DFT results

A Fe interstitial in bixbyite In2O3 (defect charge +3, spin magnetic moment 5 μ_B) was studied in GGA-PBEsol (remark: rough, as an atom is too loosely held to be harmonic), where its Fe–O bond-stretching force constant (3 nearest O neighbours) equals 5.4 eV/Å², its bond-stretching force constant k between Fe and its 4th through 6th closest O atoms equals -1.8 eV/Å² and its Fe–In stretching force constant for the nearest In atom equals 6.4 eV/Å².